DFT results

tetragonal CuPtHfSi₂ in I4̄m2
functional: MACE-MPA-0 (machine-learned potential)
softest optical mode frequency at q = 0 (negative if unstable): 68.57 cm^-1